DFT results

1. Tb16B4Br23 in #12: r2SCAN+rVV10 orbital-resolved DOS at E_F for Tb 5d (eV⁻¹ per Tb atom) 0.31, orbital-resolved DOS at E_F for B 2p (eV⁻¹ per B atom) 0.017, orbital-resolved DOS at E_F for Br 4p (eV⁻¹ per Br atom) 0.010
2. Al3CuLa in #107: r²SCAN orbital-resolved DOS at E_F for La 5d (eV⁻¹ per La atom) 0.51, orbital-resolved DOS at E_F for La 4f (eV⁻¹ per La atom) 0.054, orbital-resolved DOS at E_F for Cu 3d (eV⁻¹ per Cu atom) 0.060, orbital-resolved DOS at E_F for Al 3p (eV⁻¹ per Al atom) 0.19
3. ε-Cu15Si4: r²SCAN orbital-resolved DOS at E_F for Cu 3d (eV⁻¹ per Cu atom) 0.073, orbital-resolved DOS at E_F for Si 3p (eV⁻¹ per Si atom) 0.31
4. C14 V2Zr: r²SCAN orbital-resolved DOS at E_F for Zr 4d (eV⁻¹ per Zr atom) 1.00, orbital-resolved DOS at E_F for V 3d (eV⁻¹ per V atom) 0.90